First-principles data

At the r2SCAN+D3(BJ) level, TaS2 in R-3m (+4.5% shear strain between [11-20] and [1-100]) shows a mean distance to the nearest neighbour of 2.454 Å, a shortest distance from Ta to its first shell of neighbours of 2.454 Å and a longest distance from Ta to its first shell of neighbours of 2.474 Å.